Computed values

## CuAl2 (space group I4/mcm), randomly placed Pt atoms on Cu sites, 2.9 per 100 lattice sites, or 9% of the Cu sites
DFT (PBEsol) results
typical Pt–Pt NN distance: 4.73 Å
typical distance d(Pt–Cu) to the closest Cu atom: 2.51 Å
typical distance d(Pt–Al) to the closest Al atom: 2.57 Å
typical Cu–Cu NN distance: 2.42 Å
typical distance d(Cu–Al) to the closest Al atom: 2.54 Å
typical Al–Al NN distance: 2.70 Å

## PtAl2 as a non-crystalline solid, rapidly cooled from the liquid state
DFT (PBEsol) results
remark: a learned potential made the glass
characteristic distance from Pt to its nearest Pt neighbour: 2.91 Å
typical interatomic distance from platinum to the closest aluminum: 2.48 Å
characteristic distance from Al to its nearest Al neighbour: 2.72 Å